Simulation summary

compound, system, functional, result
"hexagonal AlN (layered, sheets fixed flat) with an average Y cation-site occupancy of 25% and the dopants in successively filled adjacent layers perpendicular to c", "stress-free, Al36Y12N48 cell", r2SCAN+rVV10, volume per cation site 23.77 Å³; c/a ratio 1.189
wurtzite GaN co-doped with Mg (8.33% of cation sites) and Hf (8.33% of cation sites), "(0001) film at +2% biaxial strain, one quasi-random Ga40Mg4Hf4N48 cell, lowest unconstrained path found for polarization reversal in 48 formula units", r2SCAN+rVV10, volume per cation site (at the transition state) 24.35 Å³; c/a ratio (at the transition state) 1.575; theoretical band gap (at the transition state) 1.90 eV
wurtzite GaN co-doped with Mg (16.7% of cation sites) and Zr (16.7% of cation sites), "(0001) film at +2% biaxial strain, one quasi-random Ga32Mg8Zr8N48 cell, lowest unconstrained path found for polarization reversal in 48 formula units", r2SCAN+rVV10, volume per cation site (at the transition state) 24.99 Å³; c/a ratio (at the transition state) 1.532; theoretical band gap (at the transition state) 1.96 eV
"layered hexagonal Al0.67Sc0.33N co-doped with 2.08 cat% Mg and 2.08 cat% Si, held flat", "stress-free, one quasi-random Al30Sc16SiMgN48 cell", r2SCAN+rVV10, volume per cation site 21.81 Å³; c/a ratio 1.245